Q: What does ωB97M-V//ωB97X-D3(BJ) give for the homogeneous gas-phase protolytic reaction between W(OH)Br4 and H2O producing W(OH)2Br3 and HBr?
A: The Eckart tunneling factor at the highest transition state (100 °C) is 1.3, the Eckart tunneling factor at the highest transition state (200 °C) is 1.2, the Eckart tunneling factor at the highest transition state (300 °C) is 1.1 and the Eckart tunneling factor at the highest transition state (400 °C) is 1.1.

Q: What does ωB97M-V//ωB97X-D3(BJ) give for the gas-phase abstraction Sc(Me-amd)Cp2 + H → Sc(CH3NC(CH2)NCH3)Cp2 + H2 (Me-amd: N,N'-dimethylacetamidinate)?
A: The Eckart tunneling factor at the highest transition state (100 °C) is 4.5, the Eckart tunneling factor at the highest transition state (200 °C) is 2.5, the Eckart tunneling factor at the highest transition state (300 °C) is 1.8 and the Eckart tunneling factor at the highest transition state (400 °C) is 1.6.